Calculated properties

r²SCAN predicts that the (0 0 1) surface of monoclinic Co2 La3 Zn2 (C2/m, monoclinic) (La termination above Zn) has an isotropic surface stress f (tensile positive) of 0.3 N/m.
r²SCAN predicts that the (100) surface of Ca4Ni4Ge3 (Cmcm) (ending in Ca4Ni4Ge3 over Ca4Ni4Ge3) has an isotropic surface stress f (tensile positive) of 1.1 N/m.
r²SCAN gives the (101̄0) surface of hexagonal Ag1 Si1 Sm1 (P6̄2m, hexagonal) (a half layer of Ag1 Si1 Sm1 termination above Ag) an isotropic surface stress f (tensile positive) of 0.2 N/m.
r²SCAN predicts that the (10-10) surface of Y3NiAl3Ge2 (P-62m) (ending in Y over Ge) has an isotropic surface stress f (tensile positive) of 1.5 N/m.
r²SCAN gives the (0001) surface of hexagonal B2 Ca1 Rh3 (P6/mmm, hexagonal) (a half layer of Rh termination above CaB₂) an isotropic surface stress f (tensile positive) of 0.7 N/m.
r²SCAN gives the (0 1 0) surface of orthorhombic Be1 Cd1 S2 (Pmc2₁, orthorhombic) (Cd termination above S) an isotropic surface stress f (tensile positive) of 0.1 N/m.
r2SCAN+rVV10 gives the (1 1 0) surface of monoclinic Ba2 S4 Sn1 (P2₁/c, monoclinic) (Ba termination above S) an isotropic surface stress f (tensile positive) of 0.3 N/m.
r2SCAN+rVV10 gives the (0 1 0) surface of monoclinic Ag1 B1 S2 (C2/c, monoclinic) (2 S termination above Ag) an isotropic surface stress f (tensile positive) of 0.5 N/m.
r2SCAN+rVV10 predicts that the (1 0 2) surface of tetragonal Hg1 Mg2 Se4 Zn1 (I4̄2m, tetragonal) (Hg1 Mg2 Se4 Zn1 termination above Hg1 Mg2 Se4 Zn1) has an isotropic surface stress f (tensile positive) of 0.2 N/m.
r²SCAN predicts that the (0 0 1) surface of tetragonal praseodymium oxytelluride (Pr₂O₂Te) (I4/mmm, tetragonal) (a half layer of Te termination above Pr) (remark: 4f levels left out) has an isotropic surface stress f (tensile positive) of 0.2 N/m.
r²SCAN gives the (111) surface of Dy3InN (Pm-3m) (ending in half a plane of N over Dy3In) an isotropic surface stress f (tensile positive) of 0.5 N/m.
r²SCAN gives the (1 1 0) surface of tetragonal Ge1 Li2 S4 Sr1 (I4̄2m, tetragonal) (a half layer of Li termination above S) an isotropic surface stress f (tensile positive) of 0.3 N/m.
r²SCAN gives the (0 1 0) surface of orthorhombic Cu3 In4 N5 Sr8 (Immm, orthorhombic) (Sr₄InN₂ termination above Cu₃In₂N) an isotropic surface stress f (tensile positive) of 1.1 N/m.
r²SCAN predicts that the (0 1 0) surface of orthorhombic Ag1 Se1 Y2 (Cmcm, orthorhombic) (Se termination above Y) has an isotropic surface stress f (tensile positive) of 1.5 N/m.
r2SCAN+U predicts that the (0 1 1) surface of triclinic Cs3 Mn1 O3 (P1̄, triclinic) (Cs termination above Cs and Cs) (remark: The ionisation energy lies outside the usual range, so it may be wrong) has an isotropic surface stress f (tensile positive) of 0.5 N/m.
r2SCAN+U gives the (001) surface of SrNi2(PO4)2 (P-1) (ending in Sr over 2 O) an isotropic surface stress f (tensile positive) of 0.1 N/m.
r2SCAN+rVV10 predicts that the (1 0 1) surface of monoclinic zirconium trisulfide (ZrS₃) (P2₁/m, monoclinic) (S termination above ZrS, S and S) has an isotropic surface stress f (tensile positive) of 0.3 N/m.
r²SCAN gives the (1 1 1) surface of cubic In1 Pd2 Zr1 (Fm3̄m, cubic) (a half layer of In termination above Pd) an isotropic surface stress f (tensile positive) of 1.7 N/m.
r²SCAN gives the (1 0 0) surface of monoclinic calcium selenite (CaSeO₃) (P2₁/c, monoclinic) (O termination above Se) an isotropic surface stress f (tensile positive) of 1.1 N/m.
r²SCAN predicts that the (101̄1) surface of hexagonal Al5 Rh2 (P6₃/mmc, hexagonal) (a half layer of Al termination above Al and 2 Rh) has an isotropic surface stress f (tensile positive) of 1.4 N/m.
r²SCAN gives the (103) surface of Ba3Sc2O6 (I4/mmm) (ending in Ba over 2 O) an isotropic surface stress f (tensile positive) of 0.9 N/m.
r²SCAN gives the (1 0 0) surface of monoclinic C1 Nb1 Ta1 (C2/m, monoclinic) (TaNb termination above 2 C) an isotropic surface stress f (tensile positive) of 2.5 N/m.
r²SCAN predicts that the (100) surface of SrS2 (I4/mcm) (ending in S over Sr) has an isotropic surface stress f (tensile positive) of 0.8 N/m.
r²SCAN gives the (101̄1) surface of trigonal N1 Zr6 (P3̄1m, trigonal) (Zr termination above Zr, Zr and N) an isotropic surface stress f (tensile positive) of 1.9 N/m.